Computed values

When an O atom (bonded to 2 In and 1 Zn; to 2 In and 1 Ga without the defect; 2.59 Å from the defect) at an O vacancy holding one H (charge -1; as H on metal; the missing O was bonded to 2 In and 1 Ga; nearest metals Zn at 1.7 Å, In at 2.0 Å, In at 2.5 Å, Zn at 3.0 Å and Ga at 3.5 Å) in amorphous InGaZnO4 (cooled at 270 K/ps) is calculated with HSE06 on r2SCAN geometries (remark: such values missed their lab check; a learned potential made the glass; it may ionize in a larger cell; metals trap two of the electrons, and in HSE06 such forms are almost never as stable as charge +1; the sign means little, as η is near 1), the ¹⁷O C_Q is 2.60 MHz.